LiBaBiI3Cl3 (space group P1, no. 1) was studied in SevenNet-l3i5 (machine-learned potential) (remark: doubtful: the cell and its end members may not have kept one structure), where its ΔH_mix relative to LiBaBiCl6 (P312) and LiBaBiI6 (P312) equals -2.268 meV atom⁻¹.